{"compound": "KRbSn2O3", "space_group": "R-3m, #166", "system": "neutral Sn vacancy, 28 atoms per supercell, pure elements as reference", "method": "DFT (LDA)", "remark": "doubtful: it includes the strain energy of another functional's geometry", "defect formation energy [eV]": 4.16}